Crystal; Space group; Case; Theory; Plasma energy of the free electrons [eV]
Mo3Ir4Sn8; P-3m1; -; r2SCAN, from the optical spectrum; 3.49
CaMgCd; Imma; -; r2SCAN, from the optical spectrum; 5.43
SrTlIn2; P4/mmm; -; r2SCAN+rVV10, from the optical spectrum; 7.35
Cu3Se8; R-3; -; r2SCAN, from the optical spectrum; 3.57
CoPtCu2Au7O2; P3m1; wavelength: 633, thickness: 10; r2SCAN+rVV10, from the optical spectrum; 5.89
ThRu2SiC; Cmcm; wavelength: 450, thickness: 10; PBEsol, from the optical spectrum; 2.99
Pt3CuAl8; Pm-3m; -; r2SCAN, from the optical spectrum; 7.17
ScMg6AlB4; P-6m2; wavelength: 532, thickness: 10; PBEsol, from the optical spectrum; 5.48
InNbS2; P-6m2; -; r2SCAN+rVV10, from the optical spectrum; 2.90
Sr3Au4; R-3; wavelength: 633, thickness: 10; PBEsol, from the optical spectrum; 3.28
SrPd3; Pm-3m; -; r2SCAN, from the optical spectrum; 3.99
Mg2RhPdSb2; P-4m2; -; r2SCAN, from the optical spectrum; 5.55
AcGaO; I41/amd; -; r2SCAN+rVV10, from the optical spectrum; 3.77
MnP-type PdSi; Pnma; -; r2SCAN, from the optical spectrum; 5.46
LiInSb; F-43m; -; r2SCAN, from the optical spectrum; 6.97
Zr5Te4; I4/m; -; r2SCAN, from the optical spectrum; 2.49
Li2Ti3S6; R-3; -; r2SCAN+rVV10, from the optical spectrum; 3.31
YCu; Pm-3m; wavelength: 555, thickness: 10; PBEsol, from the optical spectrum; 5.23
Hf2B3Cl; P-3m1; -; r2SCAN+rVV10, from the optical spectrum; 3.51
YPt2Al2; I4/mmm; wavelength: 633, thickness: 10; PBEsol, from the optical spectrum; 6.11
orthorhombic TiPd martensite; -; -; r2SCAN, from the optical spectrum; 3.86
CaMgNi4; F-43m; -; r2SCAN, from the optical spectrum; 3.36
Pt2InSe3; P-3m1; -; r2SCAN+rVV10, from the optical spectrum; 2.84
Ca2Pd2Ga; C2/c; -; r2SCAN, from the optical spectrum; 2.93
NaLaRhH6; Pmmm; wavelength: 633, thickness: 10; r2SCAN+rVV10, from the optical spectrum; 3.28
BaCu2As2; P4/nmm; -; r2SCAN, from the optical spectrum; 4.36
Ca2Cd3; P4/mbm; wavelength: 633, thickness: 10; PBE, from the optical spectrum; 5.15
MgHf2S4; P2/m; -; r2SCAN, from the optical spectrum; 3.98
V2IrB2; P4/mbm; -; r2SCAN, from the optical spectrum; 3.26
Mg2PdIn2; I4/mmm; -; r2SCAN+rVV10, from the optical spectrum; 6.51
Cu3Al; I4/mmm; wavelength: 2480, thickness: 10; r2SCAN, from the optical spectrum; 8.73
SrCa2Pt; Cmcm; -; r2SCAN, from the optical spectrum; 2.50